First-principles data

r2SCAN0+D4 gives rhombohedral HgZnSeTe (R3m, #160) (+1.2% (0001) biaxial strain) a calculated band gap of 1.25 eV.
GW (G₀W₀@PBE) predicts that aluminium nitride (AlN) has a calculated band gap of 5.60 eV. Experimentally, it has a band gap of 6.28 eV (hexagonal, 0 K).
PBE+D2 gives hexagonal disodium telluride (Na2Te) (P63/mmc, #194) (at p = 0.5 GPa) a calculated band gap of 0.98 eV.
HSE06@PBE gives Na2ClI (Amm2) a calculated band gap of 3.98 eV.